Simulation summary

Compound  System  Theory  Remark  Result
a (111) superlattice of perovskite SrTiO3 and BaZrO3  2 and 2 cation planes in turn, stress-free, space group P1  r²SCAN+rVV10  not checked against measurements  ECoN(Ba) 11.8; maximum displacement of barium atoms from their ideal sites 0.08 Å; average bond length at the Ti sites 1.977 Å; smallest nearest-neighbor distance around Ti 1.953 Å; ECoN(Ti) 6; maximum displacement of titanium atoms from their ideal sites 0.07 Å
P21/c HfO2 with 6.25% of the cations replaced by Ba, charge-balanced by O vacancies at 3.12% site concentration  in-plane cell vectors of the polar phase's (111) plane scaled by 0% biaxial strain, own orientation of lowest energy, one special quasi-random Hf30Ba2O62 cell  r²SCAN+rVV10  the monoclinic phase is strongly distorted  ECN of Ba 6.6; d_mean(Ba), bond length 2.611 Å; ECN of Hf 6.1; d_mean(Hf), bond length 2.108 Å; ECN of O 3.1; d_mean(O), bond length 2.112 Å